DFT results

gas-phase reaction CoCp(C2H4)2 → Co(C2H4)2 + Cp | CCSD(T)//PBE0-D3(BJ) (remark: not checked against measurements; a large T1 diagnostic; the program warned about an electronic state) | bond dissociation enthalpy at 298 K: 345.7 kJ/mol
the gas-phase reaction WO2Cl2 → WOCl2 + O | r2SCAN-D4//PBE0-D3(BJ) (remark: not checked against measurements; a ground state's spin is unsure) | bond dissociation enthalpy at 298 K: 701.5 kJ/mol
the gas-phase reaction GaMe2(dmae) → GaMe2 + dmae, dmae: 2-dimethylaminoethoxo | ωB97M-V//PBE0-D3(BJ) (remark: not checked against measurements) | bond dissociation enthalpy at 298 K: 459.8 kJ/mol | Gibbs energy of reaction at 298 K and 1 bar: 397 kJ/mol | Gibbs energy of reaction at 500 K and 1 bar: 354 kJ/mol | Gibbs energy of reaction at 700 K and 1 bar: 313 kJ/mol
the gas-phase reaction Rh(acac)3 → Rh(acac)2 + acac, acac: acetylacetonato | r2SCAN-D4//PBE0-D3(BJ) (remark: not checked against measurements) | bond dissociation enthalpy at 298 K: 308.8 kJ/mol
gas-phase reaction InCl2(iPr-amd) → InCl2 + iPr-amd, iPr-amd: N,N'-diisopropylacetamidinato | ωB97M-V//PBE0-D3(BJ) (remark: not checked against measurements) | bond dissociation enthalpy at 298 K: 357.0 kJ/mol | Gibbs energy of reaction at 298 K and 1 bar: 298 kJ/mol | Gibbs energy of reaction at 500 K and 1 bar: 255 kJ/mol | Gibbs energy of reaction at 700 K and 1 bar: 211 kJ/mol
gas-phase reaction SeCl(NiPr2) → SeCl + NiPr2 | CCSD(T)//PBE0-D3(BJ) (remark: not checked against measurements) | bond dissociation enthalpy at 298 K: 232.0 kJ/mol
gas-phase reaction TiCp(OMe)3 → Ti(OMe)3 + Cp | PBE0-D3(BJ) (remark: not checked against measurements) | bond dissociation enthalpy at 298 K: 288.3 kJ/mol | reaction entropy at 298 K and 1 bar: 249 J/(mol K)
gas-phase reaction TaCl4(OH) → TaCl4 + OH | PBE0-D3(BJ) (remark: not checked against measurements) | bond dissociation enthalpy at 298 K: 410.6 kJ/mol | reaction entropy at 298 K and 1 bar: 155 J/(mol K)
the gas-phase reaction PH2(SiMe3) → PH2 + SiMe3 | PBE0-D3(BJ) | bond dissociation enthalpy at 298 K: 307.6 kJ/mol | reaction entropy at 298 K and 1 bar: 158 J/(mol K)
gas-phase reaction Ti(NiPr2)4 → Ti(NiPr2)3 + NiPr2 | ωB97M(2)//PBE0-D3(BJ) (remark: not checked against measurements) | bond dissociation enthalpy at 298 K: 257.2 kJ/mol
gas-phase reaction PMe2(OEt) → PMe2 + OEt | r2SCAN-D4//PBE0-D3(BJ) (remark: not checked against measurements) | bond dissociation enthalpy at 298 K: 321.2 kJ/mol
gas-phase reaction SiH2 → SiH + H | CCSD(T)//PBE0-D3(BJ) | bond dissociation enthalpy at 298 K: 318.8 kJ/mol
gas-phase reaction NbF4(NHtBu) → NbF4 + NHtBu | PBE0-D3(BJ) (remark: not checked against measurements) | bond dissociation enthalpy at 298 K: 313.6 kJ/mol | reaction entropy at 298 K and 1 bar: 194 J/(mol K)
gas-phase reaction TaF5(NHMe2) → TaF5 + HNMe2 | ωB97M-V//PBE0-D3(BJ) (remark: not checked against measurements) | bond dissociation enthalpy at 298 K: 147.6 kJ/mol | Gibbs energy of reaction at 298 K and 1 bar: 98 kJ/mol | Gibbs energy of reaction at 500 K and 1 bar: 64 kJ/mol | Gibbs energy of reaction at 700 K and 1 bar: 31 kJ/mol
gas-phase reaction SnMe4 → SnMe3 + Me | PBE0-D3(BJ) | bond dissociation enthalpy at 298 K: 284.9 kJ/mol | reaction entropy at 298 K and 1 bar: 166 J/(mol K)
gas-phase reaction Sn(iPr)(NMe2)3 → Sn(iPr)(NMe2)2 + NMe2 | PBE0-D3(BJ) (remark: not checked against measurements) | bond dissociation enthalpy at 298 K: 226.8 kJ/mol | reaction entropy at 298 K and 1 bar: 200 J/(mol K)
gas-phase reaction ScCl3(NCMe) → ScCl3 + MeCN, NCMe: acetonitrile | ωB97M-V//PBE0-D3(BJ) (remark: not checked against measurements) | bond dissociation enthalpy at 298 K: 130.6 kJ/mol | Gibbs energy of reaction at 298 K and 1 bar: 90 kJ/mol | Gibbs energy of reaction at 500 K and 1 bar: 61 kJ/mol | Gibbs energy of reaction at 700 K and 1 bar: 31 kJ/mol
gas-phase reaction PdCl2(PMe3)2 → PdCl2(PMe3) + PMe3 | r2SCAN-D4//PBE0-D3(BJ) (remark: not checked against measurements) | bond dissociation enthalpy at 298 K: 173.2 kJ/mol
gas-phase reaction LaCp2(NH2) → LaCp2 + NH2 | CCSD(T)//PBE0-D3(BJ) (remark: not checked against measurements; a large T1 diagnostic) | bond dissociation enthalpy at 298 K: 398.2 kJ/mol
gas-phase reaction MoF5(SMe) → MoF5 + SMe | r2SCAN-D4//PBE0-D3(BJ) (remark: not checked against measurements) | bond dissociation enthalpy at 298 K: 170.7 kJ/mol
gas-phase reaction Mg(EtCp)2 → Mg(EtCp) + EtCp | CCSD(T)//PBE0-D3(BJ) (remark: not checked against measurements) | bond dissociation enthalpy at 298 K: 336.7 kJ/mol
gas-phase reaction SeH(NCO) → SeH + NCO | PBE0-D3(BJ) (remark: not checked against measurements) | bond dissociation enthalpy at 298 K: 247.8 kJ/mol | reaction entropy at 298 K and 1 bar: 132 J/(mol K)
gas-phase reaction AlMe2(StBu) → AlMe2 + StBu | PBE0-D3(BJ) (remark: not checked against measurements) | bond dissociation enthalpy at 298 K: 373.9 kJ/mol | reaction entropy at 298 K and 1 bar: 173 J/(mol K)
gas-phase reaction SnH3(SiH3) → SnH2(SiH3) + H | r2SCAN-D4//PBE0-D3(BJ) | bond dissociation enthalpy at 298 K: 298.7 kJ/mol